(11$\bar{2}$0)-oriented GaIn$_{2}$Te$_{2}$Se surface in No. 156, 4.2 Å thick; PBEsol; mean distance to the nearest neighbour: 2.730 Å; distance between the film's outermost nuclei: 2.834 Å; shortest distance between two atoms: 2.481 Å
(1 0 0)-oriented Ni$_{4}$ReMo surface in No. 12, 11.5 Å thick; PBE; mean distance to the nearest neighbour: 2.522 Å; distance between the film's outermost nuclei: 10.04 Å; shortest distance between two atoms: 2.498 Å
(0 0 1)-oriented MoW$_{2}$Si$_{6}$ surface in No. 21, 13.2 Å thick; r2SCAN; mean distance to the nearest neighbour: 2.497 Å; distance between the film's outermost nuclei: 11.10 Å; shortest distance between two atoms: 2.433 Å
(1 0 0)-oriented FeB-type titanium monosilicide surface, 16.1 Å thick; PBEsol; mean distance to the nearest neighbour: 2.451 Å; distance between the film's outermost nuclei: 14.53 Å; shortest distance between two atoms: 2.364 Å
(10$\bar{1}$1)-oriented Ba$_{2}$P surface in No. 166, 3.9 Å thick; PBEsol; mean distance to the nearest neighbour: 3.025 Å; distance between the film's outermost nuclei: 1.086 Å; shortest distance between two atoms: 3.025 Å
(1 0 0)-oriented strontium chloride surface in No. 58, 9.9 Å thick; r2SCAN; mean distance to the nearest neighbour: 2.847 Å; distance between the film's outermost nuclei: 8.780 Å; shortest distance between two atoms: 2.813 Å
(1 0 1)-oriented InNaTe$_{2}$ surface in No. 140, 10.8 Å thick; PBEsol; mean distance to the nearest neighbour: 2.891 Å; distance between the film's outermost nuclei: 9.092 Å; shortest distance between two atoms: 2.641 Å
(11$\bar{2}$0)-oriented ordered SnS$_{0.5}$Se$_{0.5}$ surface in No. 166, 10.5 Å thick; PBE; mean distance to the nearest neighbour: 2.803 Å; distance between the film's outermost nuclei: 8.317 Å; shortest distance between two atoms: 2.725 Å
(0 1 0)-oriented lithium tantalate surface in No. 63, 3.8 Å thick; PBEsol; mean distance to the nearest neighbour: 1.884 Å; distance between the film's outermost nuclei: 2.288 Å; shortest distance between two atoms: 1.814 Å
(0 1 0)-oriented ordered W$_{0.5}$Mo$_{0.5}$Si$_{2}$ surface in No. 65, 11.7 Å thick; LDA; mean distance to the nearest neighbour: 2.530 Å; distance between the film's outermost nuclei: 10.16 Å; shortest distance between two atoms: 2.486 Å
(11$\bar{2}$0)-oriented Al$_{3}$Cu$_{4}$ surface in No. 166, 5.4 Å thick; PBEsol; mean distance to the nearest neighbour: 2.473 Å; distance between the film's outermost nuclei: 4.320 Å; shortest distance between two atoms: 2.393 Å
(1 0 0)-oriented PdPtFe$_{2}$ surface in No. 139, 5.7 Å thick; PBEsol; mean distance to the nearest neighbour: 2.595 Å; distance between the film's outermost nuclei: 3.827 Å; shortest distance between two atoms: 2.552 Å